Computed values

Calculations on orthorhombic Al2NiCa (#63) with r2SCAN meta-GGA yield a wavelength of the reflectance dip of 550 nm and a reflectivity at the dip of 44 %.
With HSE06 hybrid DFT, we obtain for orthorhombic Lu2PbSe4 (#62) a calculated lowest direct bandgap of 2.60 eV, a calculated band-gap energy (incl. SOC) of 1.99 eV and a calculated smallest direct gap including spin–orbit coupling (SOC) of 2.17 eV.
Calculations on triclinic C34H28O16 (#2) with r²SCAN+rVV10 shifted to the HSE06 gap yield a static index of refraction (electronic only) of 1.88, an ε∞ of 3.55, an optical constant n at 589 nm of 2.01, a long-wavelength refractive-index anisotropy of 0.579, a Δn(589 nm) of 0.917 and a lowest photon energy with direct absorption coefficient α_dir ≥ 1 μm⁻¹ of 1.64 eV.
Calculations on LaZnGa (P63mc) with r2SCAN meta-GGA yield a volume of 23.2 Å³/atom.
Calculations on tetragonal Hf2Mg2BaO7 (#139) with r2SCAN meta-GGA yield a volume of 12.7 Å³/atom.
Calculations on MgIn2GaSn2 (Ibam) with r2SCAN meta-GGA yield an optical reflectivity R at 450 nm of 77 %, an optical reflectivity R at 550 nm of 77 %, an optical reflectivity R at 633 nm of 77 % and an optical reflectivity R at 650 nm of 78 %.
Calculations on orthorhombic Al6Pd5Ir (#71) with r2SCAN meta-GGA yield a rigidity modulus of 50.4 GPa, a Young's modulus (Y) of 138 GPa, a Poisson's ratio σ of 0.37, a density of 8.70 g/cm^3, a bulk modulus under hydrostatic loading of 181 GPa and an A^U of 4.3.
Calculations on monoclinic Cs6At2Br3 (#12) with r²SCAN+rVV10 yield a volume of 57.2 Å³/atom.
With r2SCAN meta-GGA, we obtain for CaCo4P2 (P42/mnm) a net magnetic moment μ of 0.00 μ_B/atom.
Calculations on TiP2O7 (Pa-3) with r²SCAN shifted to the HSE06 gap yield a lowest photon energy with direct absorption coefficient α_dir ≥ 10 μm⁻¹ of 4.83 eV, an absorption coefficient at 589 nm from direct transitions of 0.00 per μm and a theoretical maximum power conversion efficiency of a 0.5 μm thick solar cell from direct absorption of 0.0 %.
With r2SCAN meta-GGA, we obtain for orthorhombic Al2AgCu5 (#55) a ħω_p of 8.28 eV, an rms band velocity at the Fermi level of 10.9 ×10⁵ m/s, a ρ·λ of 8.00 ×10⁻¹⁶ Ω m², an ωp,min of 8.12 eV, a plasma frequency along the direction where it is highest of 8.37 eV and a product of bulk resistivity and mean free path (ρ0λ) along the optimal axis of 7.78 ×10⁻¹⁶ Ω m².
With r2SCAN meta-GGA, we obtain for Pd7Cu3 (C2/m) a CIELAB lightness of 85, a colour parameter a* of 1, a b* of 4 and a CIE 1976 a,b chroma of 4.
Calculations on orthorhombic In2RhGd (#63) with r2SCAN meta-GGA yield an elastic stiffness constant C44 of 47.2 GPa, an elastic stiffness constant C55 of 70.6 GPa and an elastic stiffness constant C66 of 21.5 GPa.
With r²SCAN+rVV10, we obtain for Ba4AsPI2 (P2/m) an electron effective mass for density of states calculations of 1.1 mₑ, a Nc at 300 K of 2.8e+19 per cm³, an energy separation between the two lowest conduction bands of 0.00 eV, an effective mass of holes of 4.3 mₑ, a hole DOS mass mdh of 5.3 mₑ and an effective density of states for holes at T = 300 K of 3.1e+20 per cm³.
Calculations on tetragonal Sn4AgPd3Ca2 (#115) with r2SCAN meta-GGA yield a wavelength of the reflectance dip of 410 nm and a reflectivity at the dip of 27 %.
Calculations on cubic CrTlCs2F6 (#225) with r²SCAN+U yield an energy above hull (E_hull) of 0.0 meV atom⁻¹, a density of 5.48 g/cm^3 and a formation energy with SOC of -2.885 eV per atom.
Calculations on tetragonal V2HfH4 (#88) with r2SCAN meta-GGA yield an optical reflectivity R at 450 nm of 54 %, an optical reflectivity R at 550 nm of 61 %, an optical reflectivity R at 633 nm of 57 % and an optical reflectivity R at 650 nm of 58 %.
Calculations on rhombohedral Bi4Ga4CdS (#160) with HSE06 hybrid DFT yield a calculated band-gap energy (incl. SOC) of 0.05 eV.
With r2SCAN meta-GGA, we obtain for orthorhombic FeCrNb (#74) a ΔHf of 0.09 eV per atom.
Calculations on monoclinic Ag3Cl8 (#12) with r²SCAN+rVV10 yield a net magnetic moment μ of 0.09 μ_B/atom.
Calculations on orthorhombic AlZnTa2 (#38) with r2SCAN meta-GGA yield a CIELAB lightness of 77, a colour parameter a* of -3, a b* of 3 and a CIE 1976 a,b chroma of 4.
Calculations on monoclinic C13H17BrN2O (#4) with r²SCAN+rVV10 yield a 2p-projected electron count per C site in the occupied bands of 2.8, a carbon 2p band centre (filled states only, valence band top at zero) of -5.14 eV, a 1s-projected electron count per H site in the occupied bands of 0.7, a hydrogen 1s band centre (filled states only, valence band top at zero) of -5.76 eV, a 2p-projected electron count per O site in the occupied bands of 4.4 and an oxygen 2p band centre (filled states only, valence band top at zero) of -4.89 eV.
With r²SCAN+U+rVV10, we obtain for monoclinic InMnBr2Cl (#11) an in-plane conduction-band effective mass of 0.87 mₑ, an electron effective mass for density of states calculations of 1.8 mₑ, a Nc at 300 K of 6.2e+19 per cm³, a CB1–CB2 separation within the CBM spin channel of 0.00 eV, an effective mass of holes of 6.4 mₑ and an effective hole mass in the layer plane of 6.2 mₑ.
Calculations on triclinic Cs3Mo4O16P3 (#1) with r²SCAN+U yield a calculated lowest direct bandgap of 1.34 eV.